| Formula | Space group | System | Functional | Bulk modulus B0 [GPa] | measured |
|---|---|---|---|---|---|
| MgCd5S2Te4 | P3m1, #156 | - | DFT-PBEsol | 45 | - |
| Cd3Hg4STe6 | R3m | - | Stillinger-Weber (force field) | 45 | - |
| Li2PbO3 | Cmc21 | - | MACE-MPA-0 (machine-learned potential) | 60 | - |
| RbLiTeBr4Cl2 | C2, #5 | - | MACE-MPA-0+D3(BJ) (machine-learned potential) | 13 | - |
| RbIrS2 | P-3m1, #164 | - | MACE-MPA-0+D3(BJ) (machine-learned potential) | 79 | - |
| HfO2 | Fm-3m, #225 | in the NpO2 lattice | rVV10+U | 80 | unstrained HfO2 (PbCl2 type, Pnma): bulk modulus = 340 GPa |
| Ag7Tl | Fm-3m | - | DFT-r2SCAN | 92 | - |
| TiNbCo5Ni | Pmm2, #25 | - | PET-OMat-S (machine-learned potential) | 201 | - |